Calculated properties

Within r²SCAN+rVV10, cubic HfN (100) on a tetragonal Pt2Si (112) substrate is found to have a work of separation of 2.92 J/m², a shortest distance across of 2.71 Å and a contact potential of -3.17 eV.
MgB2C2 [Cmce] was studied in r2SCAN meta-GGA, where its net moment equals 0.00 μB per atom.
P-3m1 NiTe2(0001) on F-43m ZnS(110), fit 3 was studied in r²SCAN+rVV10 (remark: this method failed a lab check: work of separation), where its work of separation equals 0.259 J/m².
a GeSn (Sn content 6.25%)/SiGe (Ge content 68.75%) heterostructure, coherently strained to (001)-oriented Si0.375Ge0.625 was studied in HSE06 with spin–orbit coupling, where its electron barrier from the first layer into the second equals -0.0112 eV, its hole barrier from the first layer into the second equals 0.455 eV, its theoretical first layer's gap equals 0.500 eV and its theoretical second layer's gap equals 0.944 eV.
a cubic SrF2 (111)/monoclinic As2Te3 (001) stack was studied in r²SCAN+rVV10 with HSE06 band edges, where its valence offset (film less substrate) equals -4.67 eV and its conduction offset (film less substrate) equals 3.73 eV.
Within r²SCAN+rVV10, bct In (101) on a rhombohedral MoS2 (0001) substrate is found to have a shortest distance across of 3.02 Å and an interface dipole of -0.766 eV.
monoclinic Ga2O3 (100) on a tetragonal GeO2 (100) substrate, coincidence cell 2 was studied in r²SCAN+rVV10, where its work of separation equals 0.550 J/m², its shortest distance across equals 2.07 Å and its interface dipole equals -0.0553 eV.
Within r²SCAN+rVV10, BL SnO is found to have a work of separation of 0.475 J/m², a shear stiffness of 71.6 GPa/nm and a gap between the layers' outermost nuclei of 2.49 Å.
Within r²SCAN+rVV10 with HSE06 band edges, a hexagonal ZnO (10-10)/cubic BaTe (100) stack is found to have a valence offset (film less substrate) of -1.64 eV and a conduction offset (film less substrate) of -1.16 eV.
Within r²SCAN+rVV10, hexagonal AlN (10-10) on a tetragonal CsAgO (110) substrate is found to have a work of separation of 1.42 J/m², a shortest distance across of 1.78 Å and an interface dipole of 4.49 eV.
monoclinic PbZn8Sn3O16 [P2] was studied in HSE06 hybrid DFT, where its theoretical least direct gap equals 2.77 eV and its theoretical band gap with spin-orbit coupling equals 2.78 eV.
Within r²SCAN+rVV10 with HSE06 band edges, a cubic BaF2 (111)/rhombohedral MgTiO3 (0001) stack is found to have a valence offset (film less substrate) of -2.13 eV and a conduction offset (film less substrate) of 1.44 eV.
tetragonal MgF2 (101) on a hexagonal LaBr3 (10-10) substrate was studied in r²SCAN+rVV10, where its work of separation equals 0.458 J/m², its shortest distance across equals 2.56 Å and its interface dipole equals -0.401 eV.
Fm-3m CsF(100) on Fm-3m MgO(100) was studied in r²SCAN+rVV10 with HSE06 band edges, where its valence offset (film less substrate) equals -3.02 eV and its conduction offset (film less substrate) equals -2.37 eV.
the Os (0001)–N-terminated MoN (11−20) interface was studied in r²SCAN+rVV10, where its work of separation equals 3.31 J/m², its work of adhesion (at most twice the metal's surface energy) equals 3.31 J/m², its contact angle equals 95.2 degrees and its spacing equals 0.864 Å.
TaCo2Be [P4/mmm] was studied in DFT (PBEsol), where its net moment equals 0.00 μB per atom.